DFT results

When Li<sub>3</sub>P [Fm-3m] is calculated with r2SCAN+rVV10, the net moment is 0.00 μB per atom.
When ZnBe<sub>3</sub>Se<sub>4</sub> [P-43m] is calculated with r2SCAN+rVV10, the computed least direct gap is 3.09 eV.
We ran r2SCAN+rVV10 on KAgGaAlO<sub>4</sub> [P2<sub>1</sub>] and found that its volume is 13.8 Å³ per atom.
When ZnB₂O₄ (zinc metaborate) [I4̄] (temperature: 300) is calculated with Boltzmann equation in the hybrid HSE06, the mean lattice thermal conductivity in HSE06 at 300 K is 29.0 W/(m K), the lattice thermal conductivity in its worst direction at 300 K by the Boltzmann equation in HSE06 is 28.81 W/(m K), the ratio of the best direction's lattice thermal conductivity to the worst's at 300 K by the Boltzmann equation in HSE06 is 1.02, the mean width of the phonons, as a share of their frequency, at 300 K by the Boltzmann equation in HSE06 is 0.96 % and the share of the lattice thermal conductivity that is tunnelling between modes at 300 K by the Boltzmann equation in HSE06 is 0.76 %.